Computed values

reaction RhCp(CO)2* → RhCp(CO)* + CO* on Rh(211) precovered with 7.9 NH per nm², A = 1.78 nm² by harmonic transition-state theory on optB88-vdW//rev-vdW-DF2 (remark: the same calculation in rev-vdW-DF2 missed its lab check on clean surfaces' barriers; an adsorbate's ring lies on the surface, and has nearly left its metal; the barrier may be too high, as the path starts above the reactants' lowest state; may be too fast, as any rise to the separated fragments isn't counted) => log10 k_f(200 °C) in s⁻¹ 4.5, log10 k_f(300 °C) in s⁻¹ 6.0, log10 k_f(400 °C) in s⁻¹ 7.0